First-principles data

With DFT (LDA), we obtain for InGaAl2S6 (Cm, No. 8) a ρ of 3.118 g/cm3, an average nearest-neighbor distance ⟨d<sub>NN</sub>⟩ of 2.278 angstrom, a unit-cell parameter a of 15.56 angstrom, a unit cell dimension b of 3.585 angstrom, a lattice parameter c of 9.848 angstrom and a conventional unit cell angle β of 123.3 °.
With DFT (r2SCAN), we obtain for 2H-AgInO2 (P63/mmc) (-3% biaxial strain in the (0001) plane) a theoretical electronic band gap of 0.62 eV. When unstrained AgInO2 (α, delafossite, R-3m) is measured, the band gap is 1.9 eV.
Calculations on CuGaO<sub>2</sub> (Cmc2<sub>1</sub>) (under biaxial strain of +0.75% in the (001) plane) with rev-vdW-DF2 yield a mean density of states in a window of roughly ±0.2 eV centred on E<sub>F</sub> of 0.373 states/eV per atom, an energy relative to the unstrained structure of 0.409 meV per atom and a mean in-plane stress σ<sub>∥</sub> (positive = tensile) of 0.916 GPa.
Calculations on an atomically thin sheet of Bi<sub>2</sub>Sb<sub>2</sub>SeTe<sub>5</sub> with hybrid DFT (HSE06) (remark: doubtful) yield an E<sub>vac</sub> − E<sub>CBM</sub> of 4.16 eV.